Computed values

Crystal, Space group, Case, Functional, Remark, Result
ScCuMn2S4 (scandium copper manganese sulfide), P4/mmm, at a pressure of 4 GPa, GGA-PBE, -, net spin moment 0.29 Bohr magnetons per atom
MoWSe3Te, -, "sheet, uniaxial strain of -0.75% parallel to the shortest primitive vector", Stillinger-Weber (force field), -, strain energy 0.614 meV atom⁻¹; 2D uniaxial stress σ (positive in tension) -0.805 N/m
L10 TiGa, P4/mmm, "+2.4% biaxial strain in the (001) plane, other dimensions held", r²SCAN, without LO-TO splitting, top zone-centre optical mode 254 1/cm
AgAuMn2As2, P-4m2, on the lattice of AgCuMn2As2, GGA-PBEsol, -, avg. NN distance rNN 2.433 Å; average distance from the Au site to its 12 nearest neighbors 2.751 Å
K2LiCo3F12, C2/m, -, r²SCAN, -, largest local magnetic moment (spin contribution) 3.220 μB
Mg3ZnO4 (magnesium zinc oxide), Cmmm, "-3% biaxial strain parallel to (001), zero out-of-plane strain", HSE06@PBE, -, theoretical lowest direct bandgap 5.880 eV
Ag2Ba2CS, P-6m2, -, PET-MAD-S 1.6 (machine-learned potential), -, lowest zone-center optical phonon frequency (negative if imaginary) -213.1 1/cm
Mg3HgS3Se, P3m1, -, SevenNet-0 (machine-learned potential), -, stiffness matrix element C44 13.63 GPa; Poisson's ratio (Voigt–Reuss–Hill average) 0.348; isotropic aggregate VP 4.274 km/s; transverse sound velocity vt of the polycrystalline aggregate 2.064 km/s; Debye temperature from elastic wave velocities 236.7 K